MACE-MPA-0 (machine-learned potential) run on IrCo [C2/m] finished: V/N = 12.9 Å^3/atom
DFT (PBEsol) run on WMo [Imma], (010) surface, 8.9 Å film finished: surface energy = 3.36 J/m²
DFT (PBE) run on trigonal MoWN₂(112̄0) slab [P3m1], film 4.4 angstroms in thickness finished: density of states within about 0.2 eV of the Fermi energy = 0.470 states/eV per atom
revPBE run on IrMoO5 [Amm2], (010) surface, 7.9 Å film finished: density of states within about 0.2 eV of the Fermi energy = 0.333 states/eV per atom